PBEsol run on InPd₅ [No. 155], Ag_{Pd} (next to 2 In and 10 Pd), 1 in every 20 substituted finished: substitution energy = 0.13 eV